Calculations on tetragonal Ba$_{4}$Sb$_{2}$O(001) covered by cubic HfW$_{2}$(100) with r²SCAN+rVV10 yield a shortest distance across of 2.89 Å and an interface dipole of 1.34 eV.
With r²SCAN+rVV10, we obtain for F-43m CdSe(110) on P-4m2 InGaSb2(100) [zincblende (110)] (remark: not checked against measurements) a valence offset (film less substrate) of -1.32 eV and a conduction offset (film less substrate) of -0.26 eV.
With r²SCAN, we obtain for a-HfO$_{2}$ with a crystalline Mo$_{3}$AlC$_{4}$ metal gate, with 4.5 O/nm² at the interface (remark: a learned potential made the glass; this method failed its lab check) an effective work function of 4.253 eV.
Calculations on an YPd$_{3}$/InP(001) stack with r²SCAN yield an interface energy of 0.11 J/m².
Calculations on trigonal Rb$_{2}$PtC$_{2}$(10-10) covered by tetragonal Zr$_{5}$Te$_{4}$(110) with r²SCAN+rVV10 yield a shortest distance across of 2.74 Å and an interface dipole of 2.23 eV.
With r²SCAN+rVV10, we obtain for orthorhombic Sr$_{3}$GeO(100) covered by hexagonal Ru(0001) a shortest distance across of 2.52 Å and an interface dipole of 3.00 eV.
With r²SCAN+rVV10 with HSE06 band edges, we obtain for CuZn(110) in contact with MgO(001) (rock salt type) an electron barrier of 3.87 eV.
With r²SCAN+rVV10, we obtain for cubic KCl(110) covered by monoclinic Ba$_{2}$TiO$_{4}$(10-1) a work of separation of 0.65 J/m², a shortest distance across of 2.58 Å and an interface dipole of -0.04 eV.
With r²SCAN with HSE06 band edges, we obtain for an Y$_{3}$Si$_{5}$/Si(001) stack, with Mo segregation (remark: this method failed its lab check) an electron barrier of 0.47 eV and a hole barrier of 0.65 eV.
Calculations on monoclinic Y$_{2}$S$_{3}$(10-1) covered by hexagonal SrAs(10-10) with r²SCAN+rVV10 yield a work of separation of 0.88 J/m², a shortest distance across of 2.68 Å and an interface dipole of -0.57 eV.
Calculations on the 2D heterostructure WS$_{2}$/SnSb$_{2}$Te$_{4}$ with r²SCAN+rVV10 yield a binding energy of 15.88 meV/Å², a spacing of 3.507 Å and an interface dipole of 0.065 eV.
With r²SCAN, we obtain for amorphous Ga0.7Si0.3O1.65 on 4H-SiC (remark: a learned potential made the glass) an insulator density of 3.774 g/cm³ and an insulator's optical permittivity of 2.767.